Calculated properties

When the point defect F(N) in sinoite (disilicon dinitride oxide) is calculated with r2SCAN meta-GGA, the Δr(F) from the lattice site, q = 0 is 1.26 Å.